We ran optB88-vdW//rev-vdW-DF2 on the reaction Rh(MeCp)(chd)* → Rh(MeCp)* + chd* on Rh(211) precovered with 11.2 H per nm² (1.78 nm² cell, chd: 1,3-cyclohexadiene) (remark: the same calculation in rev-vdW-DF2 missed its lab check on clean surfaces' barriers; DFT didn't follow the whole path; an earlier saddle may be higher) and found that its energy of the transition state relative to the gas-phase reactant is -1.33 eV.

We ran r2SCAN+rVV10 on the reaction InMe3 → InMe2* + Me* (dissociative adsorption) on bare monoclinic ZrO2(-111) (1.33 nm² cell) (remark: this method missed its lab check on barriers; the saddle may be that of another motion) and found that its activation barrier (from the adsorbed state) is 0.36 eV, its transition-state energy (relative to the separated reactants) is -1.13 eV and its reverse barrier is 0.13 eV.